Simulation summary

r²SCAN+rVV10//rev-vdW-DF2 run on reaction 2 MoOF4(g) + 6 HI(g) → Mo(s) + MoO2F2(g) + 3 I2(g) + 6 HF(g) (remark: this method missed its lab check, putting depositions too far uphill) finished: E_elec(products) − E_elec(reactants) = 2.55 eV, reaction Gibbs energy at 200 °C with all gaseous species at partial pressures of 1 bar = 1.74 eV, reaction Gibbs energy at 300 °C with all gaseous species at partial pressures of 1 bar = 1.48 eV, reaction Gibbs energy at 400 °C with all gaseous species at partial pressures of 1 bar = 1.22 eV
DFT-r2SCAN run on copper (Fm-3m, cubic), free-standing wire, 1.99 nm across and running along [110],, 69 atoms/cell (remark: not checked against measurements) finished: energy per atom relative to the bulk crystal at 0 K = 0.249 eV/atom, excess energy per unit nominal surface area at 0 K = 1.74 J/m2
r²SCAN+rVV10 run on AlMe3 adsorbed on bare Ge(100), with buckled dimers (p(2×2)), coverage 0.78 per nm², reacted: split into AlC2H6 (on Ge) and CH3 (on Ge), 1 Al-C bond opened (remark: this method missed its lab check; counts from the monomer, though the vapour can be largely dimers; other products may be lower) finished: adsorption energy with surface reaction, referenced to the gas-phase molecule (exothermic negative) = -1.95 eV
ωB97M-V//r²SCAN+rVV10 run on amorphous SiO2 with 4.1 OH per nm², SiCl4 adsorbed, 1.45 nm² cell (remark: not checked against measurements; one patch of a glass that a learned potential made; the reference surface relaxed to a lower form; the slab has a lower form) finished: molecular ΔE_ads (negative for binding) = -0.62 eV
ωB97M-V//r²SCAN+rVV10 run on AlMe2F adsorbed on hydroxylated α-Al2O3(0001), with 15.3 bridging OH per nm², coverage 0.73 per nm², intact (remark: not checked against measurements; counts from the monomer, though the vapour can be largely dimers) finished: adsorption energy, negative when adsorption is favourable = -2.02 eV
harmonic transition-state theory on r²SCAN+rVV10//rev-vdW-DF2 run on the reaction CCHCC* → CHC* + C2* on Al/Co-terminated CoAl(110) (remark: the same calculation in rev-vdW-DF2 missed its lab check on barriers; the slab's lower magnetic state isn't used) finished: log₁₀ of the forward rate constant kf (s⁻¹) at 200 °C = 1.2, log₁₀ of the forward rate constant kf (s⁻¹) at 300 °C = 3.2, log₁₀ of the forward rate constant kf (s⁻¹) at 400 °C = 4.5
ωB97M-V//ωB97X-D3(BJ) run on appearance of Cl⁺ from gaseous AlHCl2 under electron impact (co-products: AlHCl + 2 e⁻) (remark: not checked against measurements) finished: 0 K thermochemical limit for the reaction = 18.10 eV
ωB97M-V//ωB97X-D3(BJ) run on reaction SiHCl3(g) + SiH4(g) → SiH3SiCl3(g) + H2(g) finished: Eckart transmission coefficient for the highest-energy transition state at 100 °C = 6, Eckart transmission coefficient for the highest-energy transition state at 200 °C = 2.6, Eckart transmission coefficient for the highest-energy transition state at 300 °C = 1.8, Eckart transmission coefficient for the highest-energy transition state at 400 °C = 1.5